Computed values

crystal	space group	system	functional	result
IrRuW2	I4/mmm	-	r2SCAN	DOS within ~0.2 eV of E_F 0.723 states/eV per atom; mean carrier speed at the Fermi energy 6.161 10⁵ m/s; unscreened plasma energy averaged over polarisation directions 7.808 eV; basal-plane Drude plasma energy ħω_p 8.332 eV; free-carrier plasma energy in the c direction 6.637 eV; (ρλ)_avg over directions 5.957 10⁻¹⁶ Ω m²
AuPt6As	Fm-3m	-	WC	DOS within ~0.2 eV of E_F 0.974 states/eV per atom
CdSrSi	I-4m2	-	HSE06	DOS within ~0.2 eV of E_F 0.400 states/eV per atom; Voigt–Reuss–Hill shear modulus 26.75 GPa; Young's modulus (Voigt–Reuss–Hill average) 67.37 GPa; elastic constant C11 71.01 GPa; elastic constant C12 36.20 GPa; elastic constant C13 24.13 GPa
CoIrMnSi	F-43m	12 GPa	WC	DOS within ~0.2 eV of E_F 0.264 states/eV per atom; mean carrier speed at the Fermi energy 5.643 10⁵ m/s; spin polarisation near the Fermi level 89.66 %; max. atomic spin moment m_s 3.148 Bohr magnetons